With r²SCAN+rVV10//rev-vdW-DF2, we obtain for *Ta(C₂H₅)Cl₄ → *Ta(C₂H₄)Cl₄ + *H on Al₃Ta(110) (Al-terminated) (remark: this method puts whole depositions too far uphill) an energy of reaction with all species adsorbed separately of 0.42 eV.

With optB88-vdW//rev-vdW-DF2, we obtain for the CH₃N(C)CH₃ + O → CH₃N(C)CH₂ + OH reaction with all species adsorbed on Ru(0001) (remark: not checked against measurements) an energy of reaction with all species adsorbed separately of 0.77 eV.

With r²SCAN+rVV10//rev-vdW-DF2, we obtain for the loss of one H atom from adsorbed SiH₃Br to the Mo(110) surface, leaving SiH₂Br* and H* (remark: not checked against measurements) an energy of reaction with all species adsorbed separately of -0.43 eV.

Calculations on *Si₃H₈ → *SiH₃SiHSiH₃ + *H on NbSi₂(101̄2) (Si-terminated) with rev-vdW-DF2 (remark: not checked against measurements) yield an energy of reaction with all species adsorbed separately of -0.73 eV.